DFT results

Q: What does rev-vdW-DF2 give for BH2Cl adsorbed on Co(0001)?
A: The shortest bond from adsorbate B to surface Co is 2.04 Å, the shortest bond from adsorbate H to surface Co is 1.71 Å, the shortest bond from adsorbate Cl to surface Co is 2.40 Å, the B-H bond length within the adsorbate is 1.29 Å and the B-Cl bond length within the adsorbate is 1.86 Å.